DFT results

cesium hexachloroplumbate(IV) [Fm-3m] was studied in GW (G0W0 from HSE06), where its theoretical bandgap equals 3.83 eV.
Within r2SCAN, P2 Ra1 Zn2 [Pnma] is found to have a volume per atom of 22.0 Å³/atom.